Calculated properties

formula, space group, system, theory, remark, average outward displacement of the defect's nearest neighbors [Å], displacement d_max of the most displaced host atom [Å]
Pt3 S2 Se4, "C2/m, No. 12", "neutral Se antisite on the S site, 27-atom cell", r2SCAN+rVV10, -, 0.013, 0.041
2H-copper aluminum oxide, -, "neutral O vacancy, 32-atom cell", DFT (PBEsol), -, -0.100, 0.360
rhombohedral lanthanum aluminate, -, "neutral O vacancy, 40-atom cell", DFT (PBEsol), -, 0.003, 0.095
C5 Ti2 Zr3, "C2/m, No. 12", "neutral C vacancy (site 1 of 3), 30-atom cell", DFT (PBE), -, 0.108, 0.183
Sn3Si3Ge10, Imm2, "neutral Si-on-Sn antisite (next to 2 Ge and 2 Si), 32-atom cell", DFT (PBE), -, -0.156, 0.164
Cd1 Hg3 I8, "P-42m, No. 111", "neutral I vacancy (next to 1 Cd and 1 Hg), 24-atom cell", PBE+D3(BJ), doubtful: a reported test of magnetic order or of stability may not show what is said of it, 0.502, 2.027
Sn2SO3, R-3m, "neutral S-on-Sn antisite (6-fold site), 24-atom cell", DFT (r2SCAN), -, 0.004, 0.515
Mg3PAs, Pmm2, "neutral As-on-P antisite, 30-atom cell", DFT (PBEsol), -, 0.041, 0.103
Be2 Cd3 Te6 Zn1, "P1, No. 1", "neutral Te vacancy (site 4 of 6), 36-atom cell", DFT (PBEsol), -, -0.018, 1.339
Ge2 Pb1 Si1, "P1, No. 1", "neutral Pb vacancy (site 2 of 2), 32-atom cell", DFT (r2SCAN), -, -0.475, 0.618
zinc metasilicate, "C2/m, No. 12", "neutral Zn vacancy, 30-atom cell", DFT (PBE), -, 0.087, 0.251
BaPbNb2O6, P4/mmm, "neutral O vacancy (2-fold site), 40-atom cell", DFT (PBEsol), -, -0.084, 0.286
Ge6 Si1, "C2/m, No. 12", "neutral Ge vacancy (site 2 of 6), 56-atom cell", DFT (PBE), -, -0.353, 0.511
Fe1 Ge1 Hf1, "P31m, No. 157", "neutral Ge vacancy (next to 6 Fe and 3 Hf), 27-atom cell", DFT (PBEsol), -, -0.140, 0.597
graphite (carbon), "P63/mmc, No. 194", "neutral C vacancy (site 2 of 2), 36-atom cell", rVV10, -, 0.053, 0.053
SnSi3Ge4, P-4m2, "neutral Ge-on-Sn antisite, 32-atom cell", DFT (PBE), -, -0.124, 0.125
Au1 Cu1 Ni4 Sn2, "R-3m, No. 166", "neutral Au antisite on the Ni site (next to 1 Au, 3 Cu, 6 Ni and 4 Sn), 32-atom cell", DFT (r2SCAN), -, 0.045, 0.177
H4 K2 Pd1, "I4/mmm, No. 139", "neutral K vacancy, 35-atom cell", DFT (PBEsol), -, 0.015, 0.119
C5 Si4 Sn1, "P3m1, No. 156", "neutral C antisite on the Si site (site 2 of 4), 40-atom cell", DFT (PBEsol), -, -0.192, 0.228
Ca1 F2 Hf1 O2, "R3m, No. 160", "neutral F vacancy (7-fold site), 24-atom cell", DFT (PBEsol), -, -0.218, 0.603
Ga6 Nb1 Ta1, "C2/m, No. 12", "neutral Ga vacancy (next to 8 Ga, 3 Nb and 1 Ta), 24-atom cell", DFT (PBE), -, -0.082, 0.193
WZ indium phosphide, -, "neutral In vacancy, 36-atom cell", DFT (PBE), -, -0.138, 0.169
Au7 Cr1, "Fm-3m, No. 225", "neutral Au vacancy (next to 12 Au), 32-atom cell", DFT (PBEsol), -, -0.058, 0.058
cubic spinel cadmium indate, -, "neutral O vacancy, 28-atom cell", DFT (PBEsol), -, -0.083, 0.338
N4 O1 S1 Si4, "Cm, No. 8", "neutral N vacancy (site 1 of 2), 30-atom cell", DFT (PBE), -, -0.076, 0.318
diplatinum silicide, "Fmmm, No. 69", "neutral Si vacancy, under +1.2% of biaxial strain in the (110) plane, 24-atom cell", DFT (PBEsol), -, -0.035, 0.035
C5 Hf2 Ta3, "C2/m, No. 12", "neutral Hf vacancy, 30-atom cell", DFT (PBEsol), -, 0.056, 0.092
C1 Hf2 N2 Zr1, "P3m1, No. 156", "neutral Hf vacancy (next to 3 C and 3 N), 24-atom cell", DFT (PBEsol), -, 0.097, 0.120
S1 Se1 W1, "P3m1, No. 156", "neutral S vacancy (site 4 of 4), 36-atom cell", PBE+D3(BJ), -, -0.041, 0.042
C4 Mo1 Si3, "P3m1, No. 156", "neutral Si antisite on the Mo site, 32-atom cell", DFT (r2SCAN), -, -0.149, 0.178
Al1 As3 Ga2, "Cm, No. 8", "neutral As vacancy (next to 1 Al and 3 Ga), 30-atom cell", DFT (PBE), -, -0.191, 0.586
3R-gallium selenide, -, "neutral Se vacancy (site 1 of 2), 28-atom cell", PBE+D3(BJ), -, -0.321, 0.375